DFT results

According to r²SCAN, WBa2O5 (#62) has a Debye mean of the sound speeds of 2.85 km/s, a highest sound speed in any direction of 5.01 km/s, a lowest sound speed in any direction of 2.35 km/s, an acoustic impedance of a polycrystal of 33.5 MRayl and a least lattice thermal conductivity at 300 K by Cahill's model of 0.80 W/(m K).